Calculated properties

[rev-vdW-DF2] BaPdZn2 [R3m], (11-20) surface, 4.4 Å film: work function = 2.6 eV
[r²SCAN+D4] rhombohedral Ga4BP4Sb [#160], (11-20) face, d_slab = 5.7 Å: work function = 4.7 eV
[HISS] Zr2TiIr2In3 [Amm2], (010) surface, 6.4 Å film: work function = 4.1 eV
[DFT-PBEsol] cubic Ta2WMn [#225], (110) face, d_slab = 6.6 Å: work function = 4.8 eV
[DFT-PBEsol] Y5PdTe4, film, in (110) orientation,, film thickness ~13 Å, plane indexed on the ordered lattice: work function = 3.4 eV
[DFT-PBEsol] cubic Ni3Sb [#221], (111) face, d_slab = 4.2 Å: work function = 4.6 eV
[r²SCAN+SOC] tetragonal ScSnTe [#129], (101) face, d_slab = 11.1 Å: work function = 4.7 eV
[DFT-PBEsol] hexagonal IrCo2 [#187], (11-20) face, d_slab = 6.5 Å (remark: not the ground state): work function = 4.7 eV
[optB88-vdW] BaSr2Zn, film, in (110) orientation,, film thickness ~8 Å, plane indexed on the ordered lattice: work function = 1.1 eV
[DFT-r2SCAN] orthorhombic Mg4La2PtPd [#38], (010) face, d_slab = 4.3 Å (remark: doubtful): work function = 2.8 eV
[MS-B86bl] tetragonal MgPtGa3 [#107], (100) face, d_slab = 5.7 Å: work function = 3.9 eV
[vdW-DF-C09] monoclinic Ir3Cu4Al3 [#10], (100) face, d_slab = 11.3 Å: work function = 4.5 eV
[DFT-PBEsol] tetragonal NbMoCr2C2 [#99], (110) face, d_slab = 4.3 Å: work function = 4.5 eV
[rVV10] trigonal aluminum selenide [#156], two-dimensional (2D) nanosheet, 3 monolayers (remark: doubtful): work function = 6.5 eV
[BEEF-vdW] Ti3Se [I-4], (110) surface, 14.2 Å film: work function = 3.5 eV
[DFT-r2SCAN] tetragonal Sc5Pd4Au [#123], (110) face, d_slab = 9.2 Å: work function = 3.5 eV